hexagonal Sr5V3O13 (P63/m, hexagonal)
functional: r²SCANh
theoretical band gap: 3.2 eV

trigonal Pb7GdTh7CmCl48 (P3, trigonal)
functional: HSE06
theoretical band gap: 4.6 eV